Computed values

According to HSE06 hybrid DFT, NaBiHfTiO6 [#216] has a computed band-gap energy of 2.42 eV.